First-principles data

| formula | case | method | remark | work function Φ [eV] |
|---|---|---|---|---|
| tantalum diselenide (TaSe2) | ultrathin sheet, +3% uniaxial strain along a shortest lattice vector, other dimensions held | DFT (PBEsol) | - | 5.48 |
| Se4 Sn1 V1 | ultrathin sheet, +1.5% biaxial strain in its plane | optB86b-vdW | - | 5.73 |
| ZrSnSe3Te | sheet, +1.5% biaxial strain in its plane | PBE+SOC | doubtful | 5.44 |
| H2FeO2 | sheet, -1% biaxial strain in its plane | r²SCAN+rVV10 | - | 1.34 |
| Mo1 Te4 Zr1 | ultrathin sheet | HSE06 hybrid DFT | - | 5.00 |
| Ge | sheet | PBE+D3(BJ) | - | 4.92 |
| titanium diselenide (TiSe2) | ultrathin sheet | r2SCAN meta-GGA | doubtful | 5.44 |
| Nb1 Se1 Te1 | ultrathin sheet | r2SCAN meta-GGA | - | 5.32 |
| Cu1 O2 Sn1 | ultrathin sheet | DFT (PBEsol) | - | 4.87 |
| Se1 Sn1 Te1 | ultrathin sheet | DFT (PBEsol) | - | 5.13 |
| iron selenide (FeSe) | ultrathin sheet | DFT (PBE) | doubtful | 4.35 |
| Ga1 Sb1 Te3 | ultrathin sheet | RPBE | - | 4.78 |